Computed values

crystal; case; method; ⁶⁹Ga quadrupole coupling constant [MHz]; integrated spin magnetization in the atom's Voronoi volume [electrons]
wurtzite gallium mononitride; scandium–nitrogen complex (Sc(Ga)–N(i)), charge +1, spin 1, about Cs symmetry, nucleus: Ga with 4 N at 1.90 to 1.98 Å, 2.71 Å from the atom with the most spin, mean of 2 alike; PBEsol on HSE06 geometries; 44.4; 0.040